formula	symmetry	system	functional	total spin magnetic moment of the cell [μ_B]	highest spin moment of any atom [μ_B]
Al₂MnWO₈	Cmmm	neutral aluminum-on-tungsten antisite, 48-site supercell	r²SCAN+rVV10	9.072	2.541